Simulation summary

compound & case & method & DOS within ~0.2 eV of EF [states/eV per atom] \\
\hline
TiOCl & sheet, +2.4% biaxial strain in its plane & PBE & 0.530 \\